Simulation summary

Ba3CaMn4O12 (P-3m1) / PET-OMat-S (machine-learned potential) (remark: not the ground state) / bulk modulus: 111 GPa
HfSiC2 (P3m1) / PBEsol / hole mass (harmonic mean over directions): 0.763 m_e / shear modulus (Hill average): 38.32 GPa / Young's modulus (Hill average): 107.1 GPa / elastic constant C11: 296.1 GPa / elastic constant C12: 101.0 GPa
HfTiC2 (R-3m) / SevenNet-l3i5 (machine-learned potential) / formation energy: -0.91 eV per atom
NiTiGeSi (Pmn2_1) / PBE / longest distance from Si to its first shell of neighbours: 2.658 Å
ZrHfSe2Te2 (P2/m), -1.2% strain applied along the [001] axis / revTPSS / density of states within about 0.2 eV of the Fermi level: 0.148 states/eV per atom
ZrHf3N2 (Cc) / PBEsol / density of states within about 0.4 eV of the Fermi level: 0.441 states/eV per atom
TaTiSiGe (Pmmm), +2% (001) biaxial strain / MACE-MPA-0 (machine-learned potential) / volume: 16.2 Å³ per atom
Sn2CGe (Pmn21) / PET-OMAD-S (machine-learned potential) / elastic Debye temperature: 299.6 K
Sn2S3Se (Pm), +3% (100) biaxial strain / r²SCAN+rVV10 / volume: 24.6 Å³ per atom
TiZrPb2O6 (P2_1/c) / PBEsol / formation energy: -2.43 eV per atom
Al4ZnMgO8 (Cm) / r2SCAN / electron effective mass: 0.38 electron masses
TiScLu2O6 (I4/m) / r2SCAN / magnetic moment: 0.09 μB per atom
NiAs-type TiSb (P6_3/mmc) / rSCAN / formation energy: -0.57 eV per atom; vs experiment: formation enthalpy = -140.6 kJ/mol (combustion calorimetry)
SnRbCsI6 (F-43m) / PET-OMAD-S+D3(BJ) (machine-learned potential) / bulk modulus: 17 GPa
ZnSiS3 (Cc), +3% [001] uniaxial strain, lateral dimensions fixed / PBEsol / mean distance to the nearest neighbour: 2.143 Å / shortest distance from S to its first shell of neighbours: 2.050 Å / longest distance from S to its first shell of neighbours: 2.444 Å
VTaSe5 (I4mm) / PBEsol / density: 4.098 g/cm³ / mean distance to the nearest neighbour: 2.336 Å / lattice constant a: 6.580 Å / lattice constant c: 11.73 Å / mean distance from the Se site to its 2 nearest neighbours: 2.389 Å
Ga5P2As3 (Imm2), +1% strain applied along the [010] axis / PBEsol / longest distance from Ga to its first shell of neighbours: 2.459 Å / mean transverse strain: -0.235 %
Ca2NBr (R-3m), +2.25% biaxial strain in the (0001) plane, other dimensions held / rev-vdW-DF2 / energy relative to the unstrained cell: 9.708 meV/atom / mean in-plane stress, positive in tension: 3.331 GPa
AlInAsSb (Pmm2), -1.2% (001) biaxial strain / PBE / lowest optical phonon at the zone centre (negative if imaginary): 55.88 cm⁻¹
Au3AsSe3 (R3c) / SCAN / hole mass (harmonic mean over directions): 1.051 m_e
Re2S3Se (P3m1), pressure: 1.5 GPa / PBE+D3(BJ) / density of states within about 0.2 eV of the Fermi level: 0.753 states/eV per atom
Sn4CuFe6 (R-3m) / PBEsol / magnetic moment: 1.13 μB per atom
AlTaO4 (P-6m2) / PBEsol (remark: doubtful) / density of states within about 0.4 eV of the Fermi level: 0.674 states/eV per atom
TlSe (Pm-3m) / LDA / bulk modulus: 61 GPa; vs experiment: TlSe (TlSe type (TlSe I), I4/mcm): bulk modulus = 26.8 GPa (polycrystal, 298 K, high-pressure X-ray diffraction)